First-principles data

We ran PBEsol ΔSCF on r2SCAN+rVV10 geometries on a Hf atom (in C4H13HfN2O; bonded to 2 N and O, and to 2 O of the surface) of the adsorbed product of the step O-Hf(NMe2)3* + H2O → O-Hf(NMe2)2(OH)* + HNMe2 (earlier: Hf(NMe2)4 binds at O-H and loses NMe2 as HNMe2) on HfO₂ (amorphous, 6.7 surface OH per nm²) (adsorption density 0.84 nm⁻²) (remark: its lab check passed, but had no case like this; one small patch, and a learned potential made the glass; the product may have lower forms; less sure for a transition metal in a compound) and found that its Hf 4f7/2 core-level shift with respect to the substrate line is -0.20 eV.